Calculated properties

- Mg2Hg2Se3Te (space group #115), +0.8% (100) biaxial strain: PET-MAD-S 1.6 (machine-learned potential) volume 29.6 Å³ per atom
- AuRb2H5 (space group #107), +2.4% (001) biaxial strain: WC volume 19.6 Å³ per atom
- Mg4SrK (space group #216): DFT (PBEsol) (remark: doubtful) density of states within about 0.2 eV of the Fermi level 0.747 states/eV per atom
- TlPSSe2 (space group #71): DFT (PBEsol) (remark: doubtful) hole mass (harmonic mean over directions) 0.647 m_e
- Al2Ga3BP6 (space group #156): BEEF-vdW hole mass (harmonic mean over directions) 0.276 m_e, shear modulus (Hill average) 52.72 GPa, Young's modulus (Hill average) 131.1 GPa, elastic constant C11 155.5 GPa, elastic constant C12 52.61 GPa
- W2InCuO8 (space group #15): r2SCAN meta-GGA calculated band gap 0.82 eV
- IrRh2Pt (space group I-4m2): r2SCAN+SOC formation energy -0.01 eV per atom
- Zn2HgCdMg2Te6 (space group #3), +1.2% (001) biaxial strain: DFT (PBEsol) (remark: without LO-TO splitting) highest zone-center phonon 257 cm⁻¹
- SnGePb4 (space group P3m1): DFT (PBEsol) lowest optical phonon at the zone centre (negative if imaginary) 12.62 cm⁻¹
- Cd2HgS2Se (space group #44): DFT (PBEsol) calculated smallest direct gap 0.187 eV
- Cd2OS (space group #156): HSE06 hybrid DFT volume 20.6 Å³ per atom
- ordered PbGe0.5Sn0.5 (space group #166): PET-OMat-S (machine-learned potential) (remark: without LO-TO splitting) highest zone-center phonon 216 cm⁻¹
- B3Al3P2Sb4 (space group #156): DFT-LDA density of states within about 0.4 eV of the Fermi level 0.329 states/eV per atom
- hexagonal vanadium disilicide, -1% (11-20) biaxial strain: r2SCAN meta-GGA lattice constant c 6.258 Å, density 4.826 g/cm³, mean distance to the nearest neighbour 2.451 Å, shortest distance from Si to its first shell of neighbours 2.441 Å, longest distance from Si to its first shell of neighbours 2.651 Å, strain normal to the (11-20) plane 0.335 %; vs lab value: unstrained VSi2 (C40, P6222): a = 4.56, c = 6.36 Å, density = 4.71 g/cm³ (calculated from X-ray cell)
- TiCo2Si2 (space group #139): AM05 volume 12.4 Å³ per atom
- GaSc3Ca2Te8 (space group #6): rSCAN (remark: doubtful: it includes the strain energy of another functional's geometry) formation energy -1.21 eV per atom